Simulation summary

the reaction Ru(CH3)Cp(CO)2* → Ru(CH3)Cp(CO)* + CO* on Ru(0001) precovered with 7.5 NH per nm², 1.59 nm² cell | rev-vdW-DF2 (remark: the layer has a lower arrangement that the search missed) | Ru-C bond length in the transition state (breaking bond) 2.54 angstrom | TS imaginary mode frequency with a frozen slab (absolute value) 148 cm-1 | q_ads(TS), net Bader charge -0.85 e | zero-point energy contribution to the forward activation barrier -0.01 eV